Cr2As in Fm-3m was studied in DFT-PBEsol (remark: not the ground state), where its enthalpy of formation equals 0.32 eV atom⁻¹.
AuCO3 in R-3c, #167 was studied in SevenNet-l3i5 (machine-learned potential), where its enthalpy of formation equals -0.62 eV atom⁻¹.
Within MACE-MPA-0 (machine-learned potential), TaIrP in Pnma is found to have an enthalpy of formation of -0.69 eV atom⁻¹.
TaNbCr3Co in P2/m, #10 ((1,1) superlattice) was studied in DFT-PBEsol, where its enthalpy of formation equals -0.09 eV atom⁻¹.
Within DFT-HSE06, Mg2ZnAl2 in P2/m, #10 (remark: doubtful) is found to have an enthalpy of formation of 0.01 eV atom⁻¹.
Within PET-OMat-S (machine-learned potential), ZrNiCuAl in P-3m1, #164 is found to have an enthalpy of formation of -0.51 eV atom⁻¹.
ordered Sn0.5Si0.5O2 in I4_1/a, #88 was studied in DFT-PBEsol, where its enthalpy of formation equals -2.18 eV atom⁻¹.
Within DFT-r2SCAN, TaNbNi3 in P2_1/m, #11 ((2,2) superlattice) is found to have an enthalpy of formation of -0.24 eV atom⁻¹.
TaAs (tantalum arsenide) in I4_1md, #109 was studied in PET-OMat-S (machine-learned potential), where its enthalpy of formation equals -0.53 eV atom⁻¹.
Within DFT-PBEsol, Pt4CoNi in P4/mmm (1 + 1 superlattice) is found to have an enthalpy of formation of -0.08 eV atom⁻¹.
Within PET-OMat-S (machine-learned potential), Co2ZnSi in P4/mmm, #123 is found to have an enthalpy of formation of -0.38 eV atom⁻¹.
Zr6FeSe2 in P-62m, #189 was studied in DFT-HSE06, where its enthalpy of formation equals -0.61 eV atom⁻¹.
Within BEEF-vdW, Hf8VMo in P2/m (1 + 1 superlattice) (remark: doubtful: it includes the strain energy of another functional's geometry) is found to have an enthalpy of formation of 0.08 eV atom⁻¹.
FeCoNi2 in P4/mmm, #123 was studied in GAM, where its enthalpy of formation equals -0.07 eV atom⁻¹.
Zr2NbVC2N2 in Pmm2, #25 ((1,1) superlattice) was studied in DFT-HSE06, where its enthalpy of formation equals -1.04 eV atom⁻¹.
MgCrN2 in P6_3/mmc, #194 was studied in RPA@r²SCAN, where its enthalpy of formation equals -0.76 eV atom⁻¹.
MnFeCoGa in I-4m2 (3 + 3 superlattice) was studied in DFT-r2SCAN, where its enthalpy of formation equals -0.13 eV atom⁻¹.
Within DFT-r2SCAN, ordered Pd3Se0.5S0.5 in C2/m, #12 ((2,2) superlattice) is found to have an enthalpy of formation of -0.24 eV atom⁻¹.
Cr2FeAl in Immm, #71 was studied in SOGGA (remark: doubtful: it includes the strain energy of another functional's geometry), where its enthalpy of formation equals -0.15 eV atom⁻¹.
Within MS-B86bl, CrFePt6 in P4/mmm, #123 ((1,1) superlattice) is found to have an enthalpy of formation of -0.30 eV atom⁻¹.
SrLiCuO2 in P-4m2, #115 ((2,2) superlattice) was studied in DFT-r2SCAN, where its enthalpy of formation equals -1.89 eV atom⁻¹.
LaAg2AlIn in I4mm, #107 ((1,1) superlattice) was studied in PET-OMat-S (machine-learned potential), where its enthalpy of formation equals -0.33 eV atom⁻¹.
ZrPt2Ga in P6_3/mmc, #194 was studied in RPA@r²SCAN (remark: doubtful: it includes the strain energy of another functional's geometry), where its enthalpy of formation equals -1.03 eV atom⁻¹.
ordered V2In0.5Ga0.5C in P-3m1, #164 ((2,2) superlattice) was studied in MACE-MPA-0 (machine-learned potential), where its enthalpy of formation equals -0.46 eV atom⁻¹.
TaNbGaC in Pc, #7 ((2,2) superlattice) was studied in vdW-DF3-opt1 (remark: doubtful: it includes the strain energy of another functional's geometry), where its enthalpy of formation equals -0.59 eV atom⁻¹.
HfRuSi in P-6m2 was studied in DFT-PBEsol, where its enthalpy of formation equals -0.72 eV atom⁻¹.
Mg4Ru2CuAg in P4/mmm, #123 ((2,2) superlattice) was studied in DFT-HSE06, where its enthalpy of formation equals -0.07 eV atom⁻¹.
W2Pd4CdAu in R-3m, #166 ((2,2) superlattice) was studied in DFT-r2SCAN, where its enthalpy of formation equals -0.01 eV atom⁻¹.
TiCo2CuAl2 in Amm2, #38 was studied in DFT-r2SCAN, where its enthalpy of formation equals -0.39 eV atom⁻¹.
Within PET-OMat-S (machine-learned potential), Cd2In2BiSbSe2 in Pm, #6 ((1,1) superlattice) is found to have an enthalpy of formation of -0.30 eV atom⁻¹.
ordered Mo0.5W0.5Ni3 in P4/mmm, #123 ((1,1) superlattice) was studied in DFT-PBEsol, where its enthalpy of formation equals 0.02 eV atom⁻¹.
Ag2SnAsP in P2/m, #10 ((1,1) superlattice) was studied in MS2 (remark: doubtful: it includes the strain energy of another functional's geometry), where its enthalpy of formation equals 0.15 eV atom⁻¹.